Simulation summary

GGA-PBEsol run on Li2TaNbO6 (space group Amm2), (001) in-plane biaxial strain of +0.5% finished: elastic strain energy = 0.304 meV per atom, half-trace of the in-plane stress tensor (compression negative) = 0.691 GPa